First-principles data

Ruddlesden-Popper Sr4Ti3O10, (001) film at -0.5% biaxial strain, space group Cmce by PBEsol (remark: not checked against measurements) → frequency of the lowest optical mode at Γ in the 34-atom cell without LO-TO splitting 51 1/cm, highest Γ-point optical phonon frequency (34-atom cell, without LO-TO splitting) 826 1/cm
wurtzite Al0.75Sc0.25N with Ga on 8.33% of the cation sites, (0001) film at -1% biaxial strain, one quasi-random Al32Sc12Ga4N48 cell by LDA (remark: not checked against measurements) → ε11^S (static, ⊥ c) 9.43, low-frequency dielectric constant for E ∥ c, clamped cell 11.91
a-InGaZnO (In:Ga:Zn = 1:3:2), O atom (neighbours Ga at 1.84 Å (which has 4 O), Ga at 1.88 Å (3 O), Zn at 2.03 Å (4 O), Zn at 2.37 Å (5 O); 2.85 Å from the defect) at an O vacancy (charge +1; the missing O was bonded to 1 In, 1 Ga and 2 Zn; nearest metals Ga at 1.6 Å, Zn at 1.8 Å, In at 2.6 Å, Zn at 2.8 Å and Ga at 3.4 Å) by LAK on r2SCAN geometries (remark: a learned potential made the glass; this form is never the stable one in HSE06) → integrated s spin density within the atom's PAW sphere 0.006 electrons, p spin population ρp inside the atom's PAW sphere 0.056 electrons
Si, complex of a substitutional N dopant and a substitutional B dopant, charge -1, spin 1/2, about C3v symmetry, nucleus: Si with 4 Si at 2.36 Å, 5.59 Å from the atom with the most spin, mean of 3 alike by HSE06 (remark: sensitive to the k-mesh; the isotropic part lacks core polarization) → ²⁹Si HFC Axx (principal value of smallest magnitude) -27.4 MHz, ²⁹Si A-tensor principal component of second-largest magnitude -27.7 MHz, ²⁹Si principal hyperfine coupling constant of largest magnitude -32.2 MHz
interstitial H in amorphous In-Zn oxide (In:Zn = 1:3), charge -1, as a hydroxyl whose O is bonded to Zn at 2.00 Å, Zn at 2.02 Å, In at 2.16 Å, with the next O 1.5 Å from H by r2SCAN (remark: a learned potential made the glass; this method's wavenumbers just missed their lab check) → O-H stretching vibration wavenumber without anharmonic correction 2779 1/cm, d_O-H 1.010 Å, Bader charge of H 0.63 e
gas-phase reaction GeH3(NEtMe) → GeH2 + HNEtMe by ωB97M(2)//PBE0-D3(BJ) (remark: not checked against measurements) → enthalpy change of the reaction at 298 K 151.0 kJ/mol
amorphous Al₂O₃ surface with an OH density of 7.2 nm⁻², reaction HfI4 → HfI3* + I*, supercell area of 1.11 nm² by optB88-vdW//r2SCAN+rVV10 (remark: r2SCAN+rVV10 missed its lab check on barriers; one patch of a glass that a learned potential made; other bonds change too; the slab has a lower form) → transition-state energy relative to the separated reactants -1.97 eV
YAG (Y₃Al₅O₁₂), Na interstitial, Δμi = 0 for all elements, relative to the elemental phases by rev-vdW-DF2 with HSE06 band edges (remark: a lower state may be missing; not checked against measurements) → defect formation energy with EF halfway between the VBM and CBM 2.59 eV, q minimizing the formation energy E_f(q) at EF = Eg/2 above the VBM 1 e
amorphous Si₃N₄ with surface densities of 4.3 NH₂ and 4.3 NH per nm², (cyclopentadienyl)tris(dimethylamido)hafnium adsorbed on a full inhibitor layer of 2,2,6,6-tetramethyl-3,5-heptanedione (enol) (bound by Hthd + NH2* → C11H19O2* + NH3; 1.7 per nm²), less one molecule per cell,, supercell area of 1.16 nm² by r2SCAN+rVV10 (remark: one patch of a glass that a learned potential made; the reference layer relaxed to a lower form; the slab has a lower form) → shortest carbon–hydrogen distance, from the molecule to an inhibitor 2.56 Å, precursor Hf height relative to the top of the undisturbed layer (highest heavy atom) 0.4 Å, net charge of the adsorbed molecule by Bader charge analysis 0.00 e
Co/Si-terminated CoSi(100): SiI₂OC(CH₃)(CHC(CH₃)(O))* -> acac* + SiI₂*, acac: acetylacetonate by optB88-vdW//rev-vdW-DF2 (remark: not checked against measurements; an adsorbate has partly split) → energy of reaction with all species adsorbed separately -0.02 eV
zirconium vacancy on the silicon/zirconium-terminated (001) face of C49-type ZrSi₂, non-reconstructed surface by PBEsol + transition-state theory with r2SCAN vibrations (remark: the same calculation in r2SCAN missed its lab check on pure metals' adatoms; its lowest form is Si vacancy plus Si on Zr's site; a lower path may exist; a lower form of the defect may exist; may not be converged with the cell's size; this ideal face wouldn't be stable in equilibrium; an unusually large prefactor, for which the harmonic approximation is untested) → log10 D_defect (cm²/s) at 300 °C, ∥ [100] -19.5, log10 [δ_sD_s (cm³/s)] along [100], 100 °C, stoichiometric compound -46.6, log10 [δ_sD_s (cm³/s)] along [100], 300 °C, stoichiometric compound -33.0, log10 [δ_sD_s (cm³/s)] along [100], 400 °C, stoichiometric compound -29.3
C40 VSi₂ by TASK (remark: not checked against measurements) → SF, summed over both spins 16.6 Å⁻², ⟨vF⟩ 3.10 ×10⁵ m/s, density of states at the Fermi level 0.571 states/(eV atom)